the reaction CH3C(CH)CH3* → CH3C(CH)CH2* + H* on Si-terminated hexagonal MoSi2(10-11); r2SCAN+rVV10//rev-vdW-DF2 (remark: not checked against measurements); ΔEr (each adsorbed species calculated separately) -0.47 eV
the reaction CH3CH2CH2C* → CH3CH2CHC* + H* on Rh(111); r2SCAN+rVV10//rev-vdW-DF2 (remark: the same calculation in rev-vdW-DF2 missed its lab check; the slab's lower magnetic state isn't used); forward barrier Ea,fwd, referenced to the adsorbed reactant 0.68 eV
Pt(111) (clean surface), reaction Ru(tmm)(CO)3 → Ru(tmm)(CO)2* + CO* (Ru(tmm)(CO)3 = tricarbonyl(trimethylenemethane)ruthenium) at a full inhibitor layer of trimethoxy(propyl)silane (bound by Si(nPr)(OMe)3 → SiC6H15O3* + ½ H2; 1.8 per nm²), less one molecule per cell,, simulation cell cross-section 1.67 nm²; r2SCAN+rVV10 (remark: not checked against measurements); ΔE‡ relative to the separated reactants -3.43 eV; activation energy Ea referenced to the adsorbed state 0.30 eV; shift of the transition-state energy by the inhibitor, inhibited less uninhibited surface, each at its best site 0.27 eV; reaction energy to the adsorbed products, relative to the separated reactants -3.68 eV
amorphous SiO2 with 4.1 OH per nm², reaction O-H* + HfCl4 → O-HfCl3* + HCl at a full inhibitor layer of (dimethylamino)trimethylsilane (bound by SiMe3(NMe2) + H* → SiC3H9* + C2H7N; 2.8 per nm²), less one molecule per cell,, 1.45 nm² cell; HSE06-D3(BJ)//r2SCAN+rVV10 (remark: not checked against measurements; one patch of a glass that a learned potential made; the slab has a lower form); ΔE‡ relative to the separated reactants -0.25 eV; activation energy Ea referenced to the adsorbed state 0.71 eV; shift of the transition-state energy by the inhibitor, inhibited less uninhibited surface, each at its best site 0.48 eV; reaction energy to the adsorbed products, relative to the separated reactants -0.56 eV; energy of the separated products relative to the separated reactants -0.14 eV
free-standing GaSe monolayer with an Ga adatom; hybrid DFT (HSE06) (remark: such sites, shapes and spins missed their lab check); M_tot (spin only, q = +1) 0.0 μB; M_tot (spin only, q = 0) 1 μB; M_tot (spin only, q = -1) 0.0 μB
gas-phase reaction Ge(CF3)Cl3 → Ge(CF3)Cl2 + Cl; a collision-limit estimate on ωB97M-V//PBE0-D3(BJ) (remark: not checked against measurements); upper-bound log10 k(p→∞) at 200 °C, with k in s⁻¹ -24.1; upper-bound log10 k(p→∞) at 300 °C, with k in s⁻¹ -16.8; upper-bound log10 k(p→∞) at 400 °C, with k in s⁻¹ -11.7
wurtzite BeO (space group P63mc), vanadium (V, which isn't a vacancy) on Be's site; r2SCAN with HSE06 band edges (remark: such peaks were too low in GaN; this method missed its lab check on levels); PL band maximum ħω_max for radiative capture of a VBM hole in charge state 0 4.21 eV
fluorinated silicate glass (SiOF) containing 7 at.% F (Si36F8O68 cell), reaction Si-F + HBr → Si-Br + HF of one molecule with one Si-F bond, for a single 1.58 Å bond judged typical, the attacked silicon binding fluorine at 1.58 Å and three oxygen atoms at 1.60, 1.62 and 1.62 Å, the leaving fluorine binding 1 Si; PBE0-D3(BJ) on r2SCAN+rVV10 geometries (remark: the glass is a bond-switching model); computed zone-center band gap of the bare supercell before adding the molecule 8.41 eV; computed reactant-state energy gap of the cell at the Gamma point (molecule alongside) 7.18 eV; computed transition-state band gap at Γ 7.37 eV; computed Eg (supercell, Γ, product state) 7.49 eV